| Compound | Space group | System | Theory | Remark | Result | experimental value |
|---|---|---|---|---|---|---|
| MoCrSb4 | Cm | under biaxial strain of +2.4% in the (001) plane, other dimensions fixed | r2SCAN | - | density of states within about 0.4 eV of the Fermi energy 0.444 states/eV per atom; maximum spin magnetic moment on a single atom 3.307 μB; E_strain 14.16 meV atom⁻¹; average in-plane stress (σ_xx + σ_yy)/2 (tensile > 0) 4.017 GPa | - |
| GaBN2 | P3m1 | under biaxial strain of +1% in the (0001) plane | PBEsol | without LO-TO splitting | highest phonon wavenumber at q = 0 (without LO–TO splitting) 1046 cm⁻¹ | - |
| Nb4CoPt3Si4 | Pm | - | PBEsol | - | density of states within about 0.4 eV of the Fermi energy 0.569 states/eV per atom | - |
| TaRuW2Mo2 | I4/mmm | - | vdW-DF-cx | - | density of states within about 0.4 eV of the Fermi energy 0.992 states/eV per atom | - |
| Te | R-3 | at 1 GPa | HSE06 | - | unit-cell parameter a 12.21 Å; cell parameter along the c axis 4.782 Å; density 6.179 g cm⁻³; mean nearest-neighbor separation 2.800 Å; minimum distance from Te to its nearest neighbors 2.800 Å; largest Te–ligand distance in the first coordination shell 3.493 Å | Te (hcp) at ambient pressure: density 6240 kg/m³ |
| NiTl2F6 | P-3m1 | - | PET-MAD-S 1.6 (machine-learned potential) | - | lowest Γ-point phonon frequency excluding acoustic modes (imaginary reported as negative) 50.56 cm⁻¹ | - |
| ScSn2TaO6 | Fm-3m | - | r2SCAN | - | harmonic mean of the directional hole effective masses 0.412 mₑ | - |
| Na2LiCa6N3S3 | C2/m | - | PBEsol | - | atomic volume 18.8 Å³ per atom | - |